First-principles data

| Formula | Space group | Functional | Remark | Result |
|---|---|---|---|---|
| Ba3S6Sc2 | I4/mmm, tetragonal | r²SCAN+rVV10 | - | elastic constant (C11) 94.4 GPa; elastic constant (C12) 48.5 GPa; elastic constant (C13) 28.9 GPa; elastic constant (C33) 92.1 GPa; elastic constant (C44) 19.1 GPa; elastic constant (C66) 40.1 GPa |
| FeHf3Pt12 | P4/mmm, tetragonal | r2SCAN | - | sizes of spin moments (with spin-orbit coupling, Fe) 3.67 μB |
| CuSc5Zn4 | P4/mmm, tetragonal | r2SCAN | - | shear modulus 50.5 GPa; Young's modulus 126 GPa; Poisson ratio 0.25; density 5.03 g/cm³; hydrostatic bulk modulus 85.0 GPa; universal anisotropy index 0.89 |
| IrLa2Ni3Sb4 | P-4m2, tetragonal | r2SCAN | - | interband ε2 (0.5 eV) 56; interband ε2 (0.75 eV) 38; interband ε2 (1 eV) 29; interband ε2 (1.25 eV) 20; interband ε2 (1.5 eV) 23; interband ε2 (2 eV) 16 |
| Al3GaRh2Sc2 | Cm, monoclinic | r2SCAN | - | wavelength (dip in reflectance) 480 nm; reflectance (dip in reflectance) 45 % |
| LaPdAl3 | I4mm | r2SCAN | - | width of hyperbolic range 0.00 eV; mean interband ε2 from 800 to 2500 nm 37 |
| Au6CaSb2 | C2/m, monoclinic | r2SCAN | - | interband ε2 (3 eV) 13; interband ε2 (5 eV) 5.5 |
| ScFe6Ga6 | Immm | r2SCAN | - | nearest neighbours (Fe–Fe) 2.48 Å; nearest neighbours (Fe–Ga) 2.53 Å; nearest neighbours (Sc–Ga) 2.77 Å |
| La4IrAg | F-43m | r2SCAN | - | elastic constant (C11) 53.1 GPa; elastic constant (C12) 50.3 GPa; elastic constant (C44) 13.9 GPa |
| C6H5BrN2O | P2_1/c, monoclinic | HSE06 | - | calculated band gap 4.33 eV |
| Au7Ba2Ga12 | P-3, trigonal | r2SCAN | - | states at Fermi level with spin-orbit coupling 0.36 per eV per atom |
| La6SbP3S2 | C2/m | r²SCAN+rVV10 | - | resistivity times mean free path along worst axis 29.7 ×10⁻¹⁶ Ω m² |
| Ba2N2Se | C2/c | r²SCAN+rVV10 | - | energy above hull 45 meV/atom; cohesive energy 4.72 eV/atom; density 4.98 g/cm³ |
| H2InRb | Pnma, orthorhombic | r²SCAN shifted to the HSE06 gap | - | onset of direct absorption at 10 per μm 2.02 eV; efficiency of an ideal solar cell 0.5 μm thick by direct absorption 22.6 % |
| C12H22IPSi | P2_1, monoclinic | r²SCAN+rVV10 | - | energy above hull 72 meV/atom; cohesive energy 4.31 eV/atom; density 1.55 g/cm³; formation energy with spin-orbit coupling -0.158 eV/atom |
| Ba5Ga4Sr | C2/m, monoclinic | r2SCAN | - | electrons outside the atoms per formula unit 0.26 |
| Ag5Al2Zn | Pbam, orthorhombic | r2SCAN | - | field gradient Vzz (Zn) 1.90 ×10²¹ V/m²; field gradient's asymmetry (Zn) 0.03; quadrupole coupling size (Zn) 5.61 MHz; highest NQR line (Zn) 1.68 MHz; field gradient Vzz (Al) -0.38 ×10²¹ V/m²; field gradient's asymmetry (Al) 0.64 |
| AgPt2Y3 | Cmmm, orthorhombic | r2SCAN | - | interband ε2 (3 eV) 5.3; interband ε2 (5 eV) 11 |
| Al2Ga3V4 | C2/m, monoclinic | r2SCAN | - | net magnetic moment 0.00 μB per atom |
| AlCo2Mo | P4/mmm, tetragonal | r2SCAN | - | states at the Fermi level 0.32 per eV per atom |
| Cd3Tb | Cmcm, orthorhombic | r2SCAN | metallic, and in good metals electrons carry most of the heat | bulk over shear modulus 2.61; longitudinal sound speed 3.30 km/s; transverse sound speed 1.66 km/s; mean sound speed 1.86 km/s; Debye temperature 194 K; minimum lattice thermal conductivity 0.45 W/(m K) |
| Br8Co2RbSc | C2/m, monoclinic | r²SCAN+U+rVV10 | - | electron mass (along b) 7.5 m_e; electron mass (at 2° from a) 12 m_e |
| Ag2Ba4O | I4/mmm, tetragonal | r2SCAN | - | volume 35.3 Å³ per atom |
| HfRb2S6U | R-3m, rhombohedral | r²SCAN+rVV10 | - | calculated least direct gap with spin-orbit coupling 0.27 eV |